Calculated properties

According to PBEsol ΔSCF on r2SCAN+rVV10 geometries, a surface Ru atom (bonded to H and 9 Ru; level with the adsorbate-free surface's top heavy atom; one of 4 alike) beside reacted SiH3(NMe2) (split into C2H6NSi (on Ru) and 3 × H (on Ru)) on bare (0001)-oriented ruthenium surface (surface coverage 0.99 nm⁻²) (remark: its lab check passed, but had no case like this; other products may be lower) has a Ru 3d5/2 core-level binding energy (CLBE, Fermi-level reference, aligned to one measured peak) of 279.71 eV and a Ru 3d5/2 CLS relative to the substrate component of -0.28 eV.